| compound | space group | method | average volume per atom [A^3/atom] |
|---|---|---|---|
| Mg4Ni6Ge2AsO16 | No. 12 | r2SCAN | 9.9 |
| V2GaB | No. 194 | PBEsol | 12.2 |
| ReGa2Sn | No. 136 | r²SCAN+rVV10 | 19.6 |
| CdSn2I6 | No. 148 | r²SCAN+rVV10 | 39.2 |
| NiBeP | Pnma | r2SCAN | 11.1 |
| Ta4C3 | No. 160 | r2SCAN | 12.3 |
| TaW2B | No. 59 | r2SCAN | 13.6 |
| MoO2F | P4/mmm | r2SCAN | 14.4 |
| ordered CdTe0.5Se0.5 | No. 122 | r²SCAN+rVV10 | 31.4 |
| LiMgGeSi2N5 | No. 4 | r2SCAN | 10.4 |
| ScInSe2 | No. 166 | r²SCAN+rVV10 | 25.1 |
| Ag2SiTe3 | Cc | r2SCAN | 30.4 |